First-principles data

alpha-cristobalite SiO2 (101) surface, single silanol coverage 4.9 /nm², reaction O-HfBr3* + NH3 → O-HfBr2(NH2)* + HBr (co-reactant's ligand exchange; following O-H* + HfBr4 → O-HfBr3* + HBr; the grafted Hf is bonded to one O and one OH of the surface), 1.63 nm² cell
functional: RPBE//r²SCAN+rVV10
remark: r2SCAN+rVV10 missed its lab check on barriers
activation barrier (from the adsorbed state): 1.84 eV
transition-state energy (relative to the separated reactants): 1.11 eV
reverse barrier (from the adsorbed products): 0.47 eV
overall barrier (largest rise from any state to a later one, desorption included): 1.84 eV

Cl-terminated Si(100)-(2×1), one Cl per dimer atom, etch step (*Ge)SiCl3 → *GeCl + SiCl2(g) (SiCl2 leaving; once the site has reacted with 2 Cl2; Ge in place of two of the site's Si neighbours), 1.18 nm² cell
functional: r²SCAN+rVV10
remark: this method missed its lab check on barriers; includes the strain of a crowded layer
activation barrier: 1.30 eV
reverse barrier (from the adsorbed products): 0.25 eV
overall barrier (largest rise from any state to a later one, desorption included): 1.30 eV